Crystal  Method  Remark  log₁₀ kub (s⁻¹), upper bound at T = 300 °C and p(N2) = 100 Pa
the gas-phase reaction CH3CH(CH3)NCHCHNC(CH2)CH3 → CH3CHNCHCHNC(CH2)CH3 + CH3  a collision-limit estimate on r2SCAN-D4//PBE0-D3(BJ) with Lindemann falloff  not checked against measurements  -3.3
gas-phase reaction CH3N(CH3)CH2CHCH2 → N(CH3)2 + CH2CHCH2  a collision-limit estimate on PBE0-D3(BJ) with Lindemann falloff  not checked against measurements  -3.2
gas-phase reaction MoBr3 → MoBr2 + Br  a collision-limit estimate on r2SCAN-D4//PBE0-D3(BJ) with Lindemann falloff  not checked against measurements  -16.6
gas-phase reaction MoOBr4 → MoBr4 + O  a collision-limit estimate on r2SCAN-D4//PBE0-D3(BJ) with Lindemann falloff  not checked against measurements  -26.1